DFT results

Cs2 H2 S1 Se1 in #2 (P-1-ordered, unlike-pair fraction 100%) was studied in GGA-PBEsol (remark: doubtful), where its directionally averaged hole effective mass (harmonic mean) equals 1.011 m₀.
Within LDA, Ca2 Hf1 S4 in #55 (in the unit cell of Sr2HfS4) is found to have a directionally averaged hole effective mass (harmonic mean) of 0.647 m₀.